Simulation summary

Compound & Space group & Functional & Near-Fermi-level density of states (DOS, window half-width ≈ 0.2 eV) [states/eV per atom] & Spin polarization near the Fermi level [%] & max. atomic spin moment ms [μ_B] \\
\hline
Sm2BiO2 & No. 139 & DFT-PBEsol & 3.378 & 96.11 & 5.053 \\